Computed values

non-crystalline In–Ga–Zn oxide with [In]:[Ga]:[Zn] = 2:3:1, O atom (bonded to 1 Ga and 2 Zn at 1.82 to 1.98 Å), quenched structure 5, no defects
functional: LAK on r2SCAN geometries
remark: such values missed their lab check; a learned potential made the glass
C_Q (e²qQ/h) of ¹⁷O: 5.03 MHz

RuTi in Pm-3m, Ca migration by the vacancy mechanism, starting from Ca on Ru's site and a vacancy of Ru, whose lowest pair has Ca moved to Ti's site, rich limits set by the pure elements or spontaneous vacancies, ignoring other compounds
functional: r²SCAN
remark: this method missed its lab check; a structure wasn't relaxed in its final electronic state; may not be converged with the cell's size; an upper bound; diffusion in real samples may be far faster
activation energy of diffusion with equilibrium vacancies, Ru-rich: 6.81 eV
activation energy of diffusion with equilibrium vacancies, Ti-rich: 5.12 eV

W dissolved interstitially in amorphous silicon nitride SiN:H with 20% H, charge state +2, averaged over the lowest-energy site in each cell
functional: r²SCAN
remark: this method missed its lab check; the glass is a bond-switching model
distance from W to its nearest neighbor: 1.74 angstrom

Si0.5Ge0.5(100)-(2×1) with one H per dimer atom plus 1.6 additional O per nm², recoil ejection of SiO2 from the surface, kick along the outward normal to the group SiO2 as a whole with ligands that it shared with its neighbours, which has 1 Si-Si, 1 Si-Ge and 2 O-Si bonds to the surface and whose Si lies 2.70 Å below the highest atom, 1.22 nm² cell at 0 K
functional: r2SCAN+rVV10 on r2SCAN geometries
remark: not checked against measurements
frozen-geometry removal energy E_rem of neutral SiO2: 11.88 eV

monoclinic hafnium oxide, calcium-titanium pair (Ca_Hf–Ti_Hf), charge -1, spin 1/2, about C1 symmetry, nucleus: O with 1 Ti at 1.87 Å, 1 Hf at 2.12 Å and 1 Ca at 2.53 Å, 2.16 Å from the atom with the most spin
functional: HSE06
remark: this charge is never the stable one
spin-up minus spin-down p occupation in the atom's PAW sphere: 0.344 electrons

hydroxylated α-quartz SiO2(10-10) with 7.6 vicinal silanols nm⁻², etch step (*O)3Si(OH) + HCl(g) → (*O)2SiCl(OH) + *OH (HCl breaking the Si-O back bond), computational cell spanning 1.31 nm² in the surface plane
functional: r2SCAN+rVV10
highest occupied level of the slab relative to the vacuum level before reaction: -8.50 eV
energy of the lowest unoccupied state of the initial slab, referenced to vacuum: -2.06 eV
change in outward dipole moment per cell from the initial surface to the transition state: -0.21 e Å

splitting of surface-bound AlCl3 into adsorbed AlCl2 and one chlorine adatom on the aluminum-terminated (110) face of Al3Ta precovered with 15.1 fluorine atoms per square nanometer, 1.4 nm² of surface per periodic cell
functional: harmonic transition-state theory on r2SCAN+rVV10//rev-vdW-DF2
remark: the same calculation in rev-vdW-DF2 missed its lab check on clean surfaces' barriers; the surface itself rearranges; counts from the reactant's rearranged layer; the search may have missed a lower arrangement of the layer; may include a further rebuilding of the surface; any barrier to entering the layer is left out; may be too fast, as any rise to the separated fragments isn't counted
base-10 logarithm of the reaction probability per incident gas molecule at 300 °C, if not blocked by the layer: 0.0

monoclinic ZrO2(-111) hydroxylated to 4.5 bridged OH groups/nm², C atom (in C3H9NOZr; bonded to 3 H and N) of the adsorbed product of the step (O)2Zr(NEtMe)2* + H2O → (O)2Zr(NEtMe)(OH)* + HNEtMe (earlier: Zr(NEtMe)4 binds at O-H and loses NEtMe as HNEtMe, then the grafted group loses NEtMe as HNEtMe to another O-H), θ = 0.75 nm⁻²
functional: r2SCAN on r2SCAN+rVV10 geometries
remark: the product may have lower forms
ground-state q_Bader(C): 0.39 e
Bader atomic charge q(C) in the core-hole final state, hole charge counted: -0.75 e
screening electrons gained by the adsorbate with the core hole (Bader count, which overstates charge transfer): 0.17

hexagonal molybdenum phosphide in P-6m2, No. 187, free-standing (11-20) nanofilm (thickness 1.13 nm), 7 atomic planes, ordered array of 5.6 Cl adatoms per nm² on the upper surface, at 300 K, current flow in the [0001] direction
functional: PBEsol + non-self-consistent spin-orbit coupling on rescaled r2SCAN geometries
remark: not checked against measurements; functionals differ widely on its moments; the adsorbed atoms are so close that they probably repel and overlap; run without spin, though it may be magnetic
width-normalized ballistic conductance: 7.81 G₀/nm
conductance per unit cross-section in the ballistic limit: 0.538 ×10¹⁵ S/m²
ballistic conductance per area normalized to the bulk value: 0.710
bulk-normalized conductivity (CRTA, same τ as bulk): 0.326
ballistic conductance normalised by that of the bare film for the same transport direction: 1.24

amorphous InGaZnO4, In atom (with a share of the trapped electrons; neighbours O at 2.13, 2.20, 2.24, 2.25 and 2.36 Å; nearest metal Ga at 2.97 Å; 2.1 Å from the defect) at an O vacancy with one H 2.4 Å away (charge -1; as H on metal; the missing O was bonded to 3 In and 1 Ga; the metals nearest to the vacant site are Ga at 1.4 Å, In at 1.9 Å, In at 2.1 Å, In at 2.5 Å and Ga at 3.4 Å)
functional: r²SCAN
remark: a learned potential made the glass; it may ionize in a larger cell; metals trap two of the electrons, and in HSE06 such forms are almost never as stable as charge +1
defect-induced increase in the s-electron population of the atom's sphere: 0.06

gaseous GaMe2(SH), name: dimethyl(sulfanyl)gallium
functional: binary-encounter-Bethe (BEB) theory on G0W0 levels//ωB97X-D3(BJ)
remark: not checked against measurements
total ionization cross section at an incident electron energy of 10 eV: 0.0592 Å²
total ionization cross section at an incident electron energy of 12 eV: 0.870 Å²
total ionization cross section at an incident electron energy of 15 eV: 2.46 Å²
total ionization cross section at an incident electron energy of 20 eV: 5.82 Å²
total ionization cross section at an incident electron energy of 30 eV: 10.2 Å²
total ionization cross section at an incident electron energy of 50 eV: 13.4 Å²

amorphous In-Zn-O with In:Zn = 1:5, O atom (of a hydroxyl; neighbours Zn at 2.06 Å (which has 4 O), Zn at 2.07 Å (4 O), Zn at 2.09 Å (4 O); H at 0.970 Å; 0.97 Å from the defect) at interstitial H (charge +1; as a hydroxyl; nearest metals Zn at 2.4 Å, Zn at 2.5 Å, Zn at 2.5 Å, Zn at 2.6 Å and Zn at 2.7 Å), smeared by 1 eV, energy axis anchored to the peak position measured for ZnO
functional: LAK with a full core hole on r2SCAN geometries
remark: not checked against measurements; a learned potential made the glass; includes a lasting rearrangement of the glass
O K-edge XAS peak cross-section (1st of 2 peaks): 1.38 Mb
O K-edge absorption cross section at the 2nd of 2 peaks: 0.52 Mb

bare (10-10) face of GaN, O atom (bonded to C, and to Ga of the surface) of intact adsorbed W(CO)6, θ = 1.01 nm⁻²
functional: r2SCAN+rVV10
remark: at best metastable, as a reacted form is lower
O–C bond length: 1.27 angstrom
O–Ga(surf) bond length: 2.05 angstrom
vertical distance above the highest heavy atom of the adsorbate-free surface: 1.4 angstrom

hexagonal tantalum disilicide in P6222, No. 180, one H atom captured by the Ta monovacancy, H coordination: 2 Si + 1 Ta, incl. E_f of the Ta vacancy, μ_H from H2(g), μ_Ta from elemental Ta
functional: r2SCAN+rVV10 on rescaled r2SCAN geometries
remark: not checked against measurements
solution energy E_sol excluding zero-point energy: 3.86 eV
heat of solution with the ZPE correction calculated in r2SCAN: 3.90 eV

hexagonal lanthanum oxide, hafnium-oxygen pair (Hf_La–O_i), charge +2, spin 1/2, about C1 symmetry, nucleus: O with 1 O at 2.43 Å and 5 La at 2.65 to 2.77 Å, with the most spin
functional: r2SCAN on HSE06 geometries
remark: in a test radical the isotropic part was over 25% off the all-electron value
isotropic hyperfine parameter a for ¹⁷O: -94.7 MHz
anisotropic ¹⁷O hyperfine coupling constant b (A∥ = a + 2b): -99.1 MHz

H-saturated diamond(100)-(2×1) dimer rows, one H per dimer atom, etch step (*C)2(*CH)CH + H(g) → (*C)2CH2 + *CH• (H• breaking the C-C dimer bond), simulation cell with a 1.01 nm² cross-section parallel to the surface
functional: ωB97M-V//r2SCAN+rVV10 with a CCSD(T) cluster correction
remark: this method missed its lab check on barriers; its electronic state is in doubt; semilocal DFT tends to lower or remove radicals' barriers
E(TS) − E(adsorbed state): 1.68 eV
Ea,overall (largest rise from any state to a later one): 1.70 eV

near-interface Mo vacancy in the amorphous HfO2/monolayer MoS2 stack, interface 1, 3.0 Å into the single-layer MoS2, bonded to 6 S
functional: HSE06+D3(BJ)
remark: one site in one model; the carrier is trapped on other atoms nearby
total spin magnetization in charge state +3: 1 μ_B
d(S–S), shortest across the vacancy in the +3 charge state: 2.08 angstrom
largest atomic Hirshfeld spin population, on Mo, charge state +3: 0.38 μ_B

Al(Me-amd)Cl2 adsorbed on Al-terminated NiAl(100), Me-amd: N,N'-dimethylacetamidinate
functional: detailed balance with unit sticking on optB88-vdW//rev-vdW-DF2
remark: the same calculation in rev-vdW-DF2 missed its lab check on binding energies
base-10 logarithm of the desorption rate constant in s⁻¹ at 200 °C: -16.6
base-10 logarithm of the desorption rate constant in s⁻¹ at 300 °C: -9.9
base-10 logarithm of the desorption rate constant in s⁻¹ at 400 °C: -5.3

pristine W(110), Nb atom (in Cl2Nb; bonded to 2 Cl, and to 4 W of the surface) of reacted NbCl5 (split into Cl2Nb (on W) and 3 × Cl (on W)), θ = 0.88 nm⁻²
functional: r2SCAN ΔSCF on r2SCAN+rVV10 geometries
remark: not checked against measurements; other products may be lower; less sure for a transition metal in a compound
EB(Nb 3d5/2) + Φ(adsorbate-free surface) − EB(Nb 3d5/2 of Nb bonded to 5 Cl in gas-phase NbCl5): -6.43 eV
initial-state Nb 3d5/2 binding energy shift (vs. Nb bound to 5 Cl in gaseous NbCl5, work function of the adsorbate-free surface added): -3.13 eV
final-state (FS) term of the Nb 3d5/2 CLS (ref. Nb bound to 5 Cl in NbCl5 gas, adsorbate-free surface WF added): -3.30 eV

non-crystalline In–Ga–Zn oxide with [In]:[Ga]:[Zn] = 3:1:1, O atom (neighbours In at 2.07 Å (which has 5 O), In at 2.10 Å (6 O), In at 2.10 Å (5 O)), undefected host, quenched structure no. 5, broadening width 1 eV, energies corrected to reproduce the experimental peak in ZnO
functional: r2SCAN with half a core hole
remark: such values missed their lab check; a learned potential made the glass
O K-edge XAS peak position (5th of 6 peaks): 542.8 eV
O K-edge XAS peak position (6th of 6 peaks): 545.5 eV

sapphire (alumina), vanadium-on-aluminum substitution, N↑ − N↓ equivalent to 1 μB at q = +1 and 2 μB at q = 0
functional: HISS
remark: from an extrapolated curve; such barriers missed their lab check, and real ones can be far lower
classical hole trapping barrier from configuration-coordinate potential energy curves, defect charge 0 before capture: 0.55 eV

interstitial H near the interface of HfO2 on Ge(001), 3.8 Å into the amorphous HfO2 from interface 1, the upper (001) face of Ge against HfO2, bonded to 1 O at charge +1, bonded to 3 Hf at charge -1
functional: HSE06
remark: one site in one model; shallow levels aren't counted; includes a wider rearrangement of the stack; its depth differs with its charge
thermodynamically stable charge state across the entire band gap of Ge: 1 e

one Br atom on free-standing graphene with a divacancy whose 4 rim atoms are replaced by N and O in turn
functional: HSE06-D3(BJ) on r2SCAN+rVV10 geometries
remark: r2SCAN+rVV10 missed the one such barrier measured; bonds of the sheet break open; partly strain, at r2SCAN+rVV10's lattice constant
energy of the membrane-crossing transition state relative to the separated atom and sheet: 2.27 eV
permeation transition-state energy relative to ½ Br2: 3.42 eV
energy at the highest point of the path through the sheet, relative to an adatom on the pristine sheet: 2.85 eV

non-crystalline In–Ga–Zn oxide with [In]:[Ga]:[Zn] = 1:2:1, H atom (neighbours Ga at 1.60 Å (which has 4 O), Zn at 2.09 Å (4 O); nearest O at 2.38 and 2.47 Å) at interstitial H (charge -1; as H on metal; nearest metals Ga at 1.6 Å, Zn at 2.1 Å, In at 2.8 Å, Zn at 3.0 Å and Zn at 3.2 Å)
functional: HSE06 on r2SCAN geometries
remark: such values missed their lab check, which had only other elements; a learned potential made the glass; usually not the lowest form at this charge
electric quadrupole coupling constant C_Q of the ²H nucleus: 0.064 MHz
electric-field-gradient (EFG) asymmetry η: 0.28

Si(001)/Si2N2O interface, Si dangling bond (backed by three Si, a centre of the Pb family) with added OH near the interface, distance from interface 1 into the Si: 0.9 Å
functional: r²SCAN
remark: one site in one model; the site was built around H, so may be tight; a lower structure may be missing; its depth differs with its charge; not checked against measurements
binding energy of OH at the defect relative to a free OH radical (positive if bound), same charge 0 before and after: 4.25 eV
energy released on binding a free OH radical, EF at the VBM of Si: 4.25 eV
binding energy of OH relative to the free radical (positive = bound), Fermi energy at the Si gap centre: 4.25 eV
passivation energy relative to a free OH radical (positive for binding), EF at the conduction-band edge of Si: 4.25 eV

Mo vacancy on Si-terminated C11b MoSi2(112), surface atoms displaced to the lowest-energy structure found in the as-cut cell
functional: RPBE
remark: the same calculation in r2SCAN missed its lab check on pure metals' adatoms; its lowest form is Si vacancy plus Mo vacancy plus Si adatom; a lower path may exist; a lower form of the defect may exist; may depend on the cell's size; this form of the face wouldn't be stable in equilibrium
Em (⊥ [11-1]): 3.91 eV
energy difference ΔE (saddle point minus unreconstructed defect) for the path across [11-1]: 3.48 eV

hexagonal zirconium in P63/mmc, No. 194, Sb dissolved
functional: RPBE on r2SCAN geometries
remark: the same calculation in r2SCAN missed its lab check on differences between solutes
Q_vac (equilibrium, from the most stable site): 2.78 eV

single Pd impurity on a subsurface Co site 1.9 Å deep in ferromagnetic Co(0001)
functional: BEEF-vdW on rescaled rev-vdW-DF2 geometries
remark: the same calculation in rev-vdW-DF2 missed its lab check on pure metals
energy to replace one cobalt atom with palladium, using solid palladium and ferromagnetic solid cobalt as reservoirs: 0.55 eV
energy of the impurity at this site relative to the same kind of site 4.0 Å deep (negative means more stable here): 0.13 eV

interfacial diffusion of Se at the Rh(111)/α-Al2O3(0001) coincidence interface with Al termination, 3:1 coincidence cell, rotation angle 30°, Al2O3 strained by -2.2% and -2.2%
functional: PBEsol
remark: the same calculation in r2SCAN missed its lab check; an idealized interface; the cell's two interfaces act on each other across the thin layer
ΔE for moving the solute from its most stable bulk Rh site to the segregation site (negative = downhill): -0.94 eV

H-terminated 4H-SiC(0001) (one H per surface Si atom), etch step (*C)3Si• + HF(g) → (*C)3SiF + H(g) (the dangling bond taking F from HF), computational cell spanning 0.98 nm² in the surface plane
functional: HSE06-D3(BJ)//r2SCAN+rVV10
remark: not checked against measurements; on the hexagonally stacked one of this polytype's two terraces
binding energy of the reactant to the surface (negative if bound): -0.19 eV
net energy change from isolated reactants to isolated products: -0.63 eV
reaction energy before product desorption (relative to isolated reactants): -0.43 eV

bond scission in Mo(NH2)(PF3)2* to give Mo(PF3)2* and NH2* on a β-Mo2N(001) slab terminated by Mo and N atoms
functional: r2SCAN+rVV10//rev-vdW-DF2
remark: this method puts whole depositions too far uphill
reaction energy for separately adsorbed reactants and products: 0.24 eV

reaction AlH2(dmap)* → AlH(dmap)* + H* on Al/Cu-terminated θ-CuAl2(101), dmap: 1-dimethylamino-2-propoxide
functional: RPBE//rev-vdW-DF2
remark: this method puts whole depositions too far uphill; a bond is so stretched that an adsorbate may be little more than its pieces
reaction energy for separately adsorbed reactants and products: -0.38 eV